Simulation summary

Task: estimate the r2SCAN result for orthorhombic Zr2Rh5Ge in #55.
Answer: nearest neighbours (Rh–Ge) 2.56 Å and nearest neighbours (Zr–Rh) 2.71 Å

Task: estimate the r2SCAN+rVV10 result for MgTc2O8 in P-3m1.
Answer: energy above hull 0.0 meV/atom, cohesive energy 5.27 eV/atom and density 3.45 g/cm³

Q: What does r2SCAN+U shifted to the HSE06 gap give for CaFe2O4 in Pnma?
A: The refractive index at long wavelengths is 2.20, the electronic permittivity is 4.82, the refractive index at 589 nm is 2.30, the birefringence at long wavelengths is 0.057, the birefringence at 589 nm is 0.065 and the Abbe number is 14.

Task: estimate the r2SCAN result for monoclinic PuZrN2Te in #11.
Answer: mean Bader charge (Pu) 1.99 e, mean Bader charge (Zr) 2.25 e, mean Bader charge (N) -1.57 e and mean Bader charge (Te) -1.10 e

Task: estimate the r2SCAN result for tetragonal RbOsIrP2 in #119.
Answer: interband ε2 (0.5 eV) 4.5, interband ε2 (0.75 eV) 1.3, interband ε2 (1 eV) 2.6, interband ε2 (1.25 eV) 4.2, interband ε2 (1.5 eV) 5.1 and interband ε2 (2 eV) 10

Q: What does r2SCAN+rVV10 give for KYbBr3 in Cm?
A: The nearest neighbours (Yb–Br) is 2.80 Å and the nearest neighbours (K–Br) is 3.47 Å.

Task: estimate the r2SCAN result for trigonal NaBaPO4 in #156.
Answer: electron mass (in the ab plane) 0.52 m_e and electron mass (along c) 0.50 m_e

Task: estimate the r2SCAN result for tetragonal Co3PdAl4 in #123.
Answer: absorption of a small sphere in water (400 to 700 nm) 20 μm²/μm³ and absorption of a small sphere in water (700 to 1350 nm) 8.3 μm²/μm³

Q: What does r2SCAN give for monoclinic Cm2OS2 in #14?
A: The sizes of spin moments (with spin-orbit coupling, Cm) is 6.18 μB.

Task: estimate the r2SCAN result for tetragonal ScMgHfAg in #99.
Answer: bulk modulus 74 GPa

Experiment gives InTe (I4/mcm) a density of 6.29 g/cm³ (298 K) and a formation enthalpy of -17.2 kcal/mol (298 K).
Task: estimate the r2SCAN+rVV10 result for hexagonal InTe in #187.
Answer: energy above hull 0.0 meV/atom, cohesive energy 3.01 eV/atom, density 5.63 g/cm³ and formation energy with spin-orbit coupling -0.434 eV/atom

Task: estimate the HSE06 result for betaI-Li2CoSiO4.
Answer: computed least direct gap 5.04 eV